First-principles data

formula & method & remark & result \\
\hline
amorphous C63Si32H5 at 2.462 g/cm³ & r²SCAN+rVV10 & a learned potential made the glass & Young modulus 207 GPa; average bond length d$_{avg}$ 1.790 Å; formation energy per atom (E$_{form}$) 0.427 eV atom⁻¹; hydrostatic pressure -0.98 GPa \\
Te$_{0.5}$Se$_{0.36}$Ge$_{0.14}$ glass & r²SCAN & a learned potential made the glass & low-frequency dielectric constant 18.3 \\
hafnium aluminum lanthanum oxynitride glass (Hf$_{0.9}$Al$_{0.05}$La$_{0.05}$O$_{0.78}$N$_{0.78}$) & r²SCAN+rVV10 & a learned potential made the glass & mass density (ρ) 9.605 g/cm3; Young modulus 168 GPa; average cation coordination number 5.77; average bond length d$_{avg}$ 2.145 Å; formation energy per atom (E$_{form}$) -2.69 eV atom⁻¹ \\
Se$_{0.49}$Si$_{0.36}$In$_{0.09}$As$_{0.06}$ glass & r²SCAN with HSE06's shift & a learned potential made the glass; this method failed a lab check: Tauc gap, between like materials & computed optical band gap E$_g$ from the Tauc plot 1.61 eV \\
amorphous Ge36Se32Te32 & r²SCAN & a learned potential made the glass & low-frequency dielectric constant 15.4 \\
Zn$_{0.43}$Ge$_{0.3}$W$_{0.2}$In$_{0.07}$O$_{1.74}$ glass & r²SCAN+rVV10 & a learned potential made the glass & mass density (ρ) 5.624 g/cm3; Young modulus 67.3 GPa; average cation coordination number 4.67; average bond length d$_{avg}$ 1.915 Å; formation energy per atom (E$_{form}$) -1.85 eV atom⁻¹ \\
silicon yttrium aluminum oxynitride glass (Si$_{0.59}$Y$_{0.3}$Al$_{0.11}$O$_{0.568}$N$_{0.818}$) & r²SCAN with HSE06's shift & a learned potential made the glass & computed optical band gap E$_g$ from the Tauc plot 4.30 eV; optical constant n at 633 nm 1.998 \\
silicon yttrium aluminum oxynitride glass (Si$_{0.37}$Y$_{0.36}$Al$_{0.27}$O$_{1.225}$N$_{0.306}$) & r²SCAN & a learned potential made the glass & computed E$_{gap}$ (incl. tail states) 3.57 eV \\
Si$_{0.77}$B$_{0.23}$O$_{1.89}$ glass & r²SCAN with HSE06's shift & a learned potential made the glass & computed optical band gap E$_g$ from the Tauc plot 8.39 eV; optical constant n at 633 nm 1.465 \\
Si$_{0.56}$B$_{0.44}$O$_{1.78}$ glass & r²SCAN & a learned potential made the glass & low-frequency dielectric constant 3.72 \\
Se$_{0.75}$Ge$_{0.2}$Sn$_{0.05}$ glass & r²SCAN & a learned potential made the glass & low-frequency dielectric constant 8.92 \\
Zn$_{0.61}$Ge$_{0.3}$Sn$_{0.09}$O$_{1.39}$ glass & r²SCAN with HSE06's shift & a learned potential made the glass & optical constant n at 633 nm 1.928 \\
Al$_{0.41}$Hf$_{0.38}$Ta$_{0.21}$O$_{1.9}$ glass & r²SCAN & a learned potential made the glass & low-frequency dielectric constant 14.5 \\
Si$_{0.74}$K$_{0.19}$Al$_{0.07}$O$_{1.68}$ glass & r²SCAN with HSE06's shift & a learned potential made the glass & computed optical band gap E$_g$ from the Tauc plot 6.68 eV; optical constant n at 633 nm 1.481 \\
amorphous N38H32Si30 at 2.522 g/cm³ & r²SCAN+rVV10 & a learned potential made the glass & Young modulus 144 GPa; average bond length d$_{avg}$ 1.752 Å; formation energy per atom (E$_{form}$) -0.705 eV atom⁻¹; hydrostatic pressure 3.3 GPa \\
amorphous Ge24Te45.6Se30.4 & HSE06 & a learned potential made the glass & computed bandgap without tail states 1.56 eV \\
Zn$_{0.56}$Si$_{0.3}$Sn$_{0.14}$O$_{1.44}$ glass & r²SCAN with HSE06's shift & a learned potential made the glass & optical constant n at 633 nm 1.823 \\
S$_{0.5}$Se$_{0.37}$Ge$_{0.13}$ glass & r²SCAN & a learned potential made the glass & low-frequency dielectric constant 6.22 \\
amorphous Si79Al13Y8 oxide & r²SCAN & a learned potential made the glass & low-frequency dielectric constant 5.01 \\
amorphous Fe80B14Si6 & r²SCAN & a learned potential made the glass & mass density (ρ) 7.229 g/cm3; average coordination number 12.3; average bond length d$_{avg}$ 2.509 Å; formation energy per atom (E$_{form}$) 0.00683 eV atom⁻¹ \\
amorphous Si87Zr13 oxynitride with 57% N & r²SCAN & a learned potential made the glass & low-frequency dielectric constant 8.92 \\
silicon yttrium boron oxynitride glass (Si$_{0.54}$Y$_{0.4}$B$_{0.06}$O$_{0.979}$N$_{0.527}$) & r²SCAN+rVV10 & a learned potential made the glass & mass density (ρ) 3.804 g/cm3; Young modulus 119 GPa; average cation coordination number 4.85; average bond length d$_{avg}$ 2.012 Å; formation energy per atom (E$_{form}$) -2.62 eV atom⁻¹ \\
Zn$_{0.5}$Ge$_{0.25}$W$_{0.2}$Mg$_{0.05}$O$_{1.65}$ glass & r²SCAN+rVV10 & a learned potential made the glass & mass density (ρ) 5.231 g/cm3; Young modulus 61.0 GPa; average cation coordination number 4.44; average bond length d$_{avg}$ 1.898 Å; formation energy per atom (E$_{form}$) -1.88 eV atom⁻¹ \\
S$_{0.5}$Sb$_{0.23}$Se$_{0.2}$Ge$_{0.07}$ glass & r²SCAN with HSE06's shift & a learned potential made the glass; this method failed a lab check: Tauc gap, between like materials & computed optical band gap E$_g$ from the Tauc plot 1.85 eV \\
Si$_{0.75}$B$_{0.25}$O$_{1.88}$ glass & r²SCAN with HSE06's shift & a learned potential made the glass & computed optical band gap E$_g$ from the Tauc plot 8.29 eV; optical constant n at 633 nm 1.458 \\
silicon oxynitride glass (SiO$_{0.898}$N$_{0.735}$) & r²SCAN+rVV10 & a learned potential made the glass & mass density (ρ) 2.636 g/cm3; Young modulus 146 GPa; average cation coordination number 3.99; average bond length d$_{avg}$ 1.689 Å; formation energy per atom (E$_{form}$) -1.97 eV atom⁻¹ \\
S$_{0.38}$Ge$_{0.32}$Te$_{0.18}$Se$_{0.12}$ glass & r²SCAN & a learned potential made the glass & low-frequency dielectric constant 9.50 \\
amorphous Si51B27Ca22 oxide & r²SCAN with HSE06's shift & a learned potential made the glass & computed optical band gap E$_g$ from the Tauc plot 6.88 eV; optical constant n at 633 nm 1.553 \\
Se$_{0.368}$S$_{0.277}$As$_{0.24}$Si$_{0.115}$ glass & HSE06 & a learned potential made the glass & computed bandgap without tail states 2.59 eV \\
amorphous Si54La40Zr6 oxide & r²SCAN & a learned potential made the glass & low-frequency dielectric constant 13.0 \\
amorphous Sb25Ag7Ge7Se61 & r²SCAN+rVV10 & a learned potential made the glass & mass density (ρ) 5.199 g/cm3; Young modulus 19.1 GPa; average coordination number 2.86; average bond length d$_{avg}$ 2.606 Å; formation energy per atom (E$_{form}$) -0.160 eV atom⁻¹ \\
silicon-carbon-nitrogen-hydrogen glass (17 at.% Si, 19 at.% C, 18 at.% N and 46 at.% H, ρ = 2.296 g/cm³) & r²SCAN & a learned potential made the glass & low-frequency dielectric constant 5.60 \\